Simulation summary

## LiO(10$\bar{1}$0) grown on BaTe$_2$(100)
r2SCAN+rVV10 results
work of separation: 0.29 J/m²
shortest distance across: 2.84 Å
interface dipole: -0.53 eV

## SrAg$_5$(0001) grown on Ba$_2$TiSi$_2$O$_8$(100)
r2SCAN+rVV10 results
remark: this method failed a lab check: work of separation
work of separation: 0.78 J/m²

## SmRh(111) grown on hexagonal Co(0001)
r2SCAN+rVV10 results
work of separation: 3.36 J/m²
shortest distance across: 2.53 Å
contact potential: -1.27 eV

## Ca$_2$ZnN$_2$(110) grown on BiTaO$_4$(110)
r2SCAN+rVV10 results
work of separation: 1.65 J/m²
shortest distance across: 1.99 Å
interface dipole: -1.35 eV

## Ti$_5$Te$_4$(110) grown on tetragonal BaTiO$_3$(210)
r2SCAN+rVV10 results
remark: this method failed a lab check: work of separation
work of separation: 1.05 J/m²

## LiH(100) grown on InSe(0001) [P6$_3$/mmc]
r2SCAN+rVV10 results
work of separation: 0.21 J/m²
shortest distance across: 2.94 Å
interface dipole: 0.05 eV

## CeO$_2$(111)/Cu(001) interface
r2SCAN+rVV10 results
remark: this method failed a lab check: a work of adhesion's change between two substrates
work of separation: 1.37 J/m²
work of adhesion (at most twice the metal's surface energy): 1.37 J/m²
contact angle: 109 degrees

## SrRuO$_3$(100) grown on Cu$_3$VS$_4$(110)
r2SCAN+rVV10 results
remark: this method failed a lab check: work of separation
work of separation: 1.13 J/m²

## Sr$_3$SnO(100) grown on Sb$_2$Te$_3$(0001)
r2SCAN+rVV10 results
remark: this method failed a lab check: work of separation
work of separation: 1.17 J/m²

## ZrSi(001) grown on BaS$_3$(101)
r2SCAN+rVV10 results
remark: this method failed a lab check: work of separation
work of separation: 1.90 J/m²

## P-3m1 PtSe2(0001) on C2/c Y2SiO5(20-1)
r2SCAN+rVV10 results
remark: this method failed a lab check: work of separation
work of separation: 0.48 J/m²

## Fm-3m ScSb(100) on P212121 BaGeO3(001)
r2SCAN+rVV10 results
remark: this method failed a lab check: work of separation
work of separation: 0.70 J/m²